AlCuMg2, (0001)-oriented film, ca. 13 Å thick, in the ordered crystal's own setting, outermost Mg sites occupied by Cd by HISS → electronic density of states near the Fermi level (within about 0.2 eV) 0.282 states/eV per atom
monoclinic Sn2Au2Sr3 [C2/m] by optPBE-vdW → electronic density of states near the Fermi level (within about 0.2 eV) 0.465 states/eV per atom